| Formula | Symmetry | System | Functional | Remark | Result |
|---|---|---|---|---|---|
| MgScZr2 | - | (110) film, about 9 Å thick | v2-sregTM | - | work function 3.69 eV |
| Cd4Na4As3P | P-43m | - | PET-MAD-S 1.6 (machine-learned potential) | - | transverse speed of sound in a polycrystal 2.378 km/s; elastic Debye temperature 277.4 K |
| Pd5Ir2Zn | Imma | - | PET-MAD-S 1.6 (machine-learned potential) | - | elastic Debye temperature 299.7 K |
| AlCuIrHf (110) surface | F-43m | 4.4-Å-thick slab | HSE | - | work function 4.00 eV |
| ordered W0.25Mo0.75S2 | P-6m2 | neutral Vac_S (site 4 of 4), 48-atom supercell | GFN1-xTB (tight binding) | doubtful: it relaxed to a cell whose proportions differ from the given one's by over 8% | calculated gap between filled and empty levels 0.150 eV |
| AgPtO2 (110) surface | C2/m | 8.8-Å-thick slab | MACE-MPA-0 (machine-learned potential) | - | surface energy 1.32 J/m2 |
| AgCu7 | P4/mmm | (110) surface, 7.4 Å film | HSE | doubtful | density of states within about 0.2 eV of the Fermi level 0.326 states/eV per atom |
| GaInNb4B2 | P-6m2 | - | HSE | - | density of states within about 0.4 eV of the Fermi level 0.251 states/eV per atom |